Computed values

| Formula | System | Theory | Result |
|---|---|---|---|
| TS of the protolysis RuCl2(CO)3(g) + HI(g) → RuClI(CO)3(g) + HCl(g) | singlet PES | ωB97X-D3(BJ) | d(H–Cl) of the forming bond 1.98 Å; MBO(H···Cl) for the bond being formed 0.16 |
| pre-reactive complex for the protonolysis reaction Al(CH3O)Cl2 + CH3OH → Al(CH3O)2Cl + HCl in the gas phase | singlet spin state | ωB97X-D3(BJ) | hydrogen–chlorine distance for the bond that the reaction forms 3.53 Å; Mayer bond order (MBO) of the H–Cl bond created during the reaction 0.00 |
| gas-phase reactant complex of MoOCl4 + CH3C(O)OH -> MoO(CH3C(O)O)Cl3 + HCl (protolysis) | singlet spin state | ωB97X-D3(BJ) | hydrogen–chlorine distance for the bond that the reaction forms 2.14 Å; Mayer bond order (MBO) of the H–Cl bond created during the reaction 0.12 |
| pre-reactive complex for the protonolysis reaction Zr(NH2)2Cl2 + NH3 → Zr(NH2)3Cl + HCl in the gas phase | singlet spin state | ωB97X-D3(BJ) | hydrogen–chlorine distance for the bond that the reaction forms 3.14 Å; Mayer bond order (MBO) of the H–Cl bond created during the reaction 0.00 |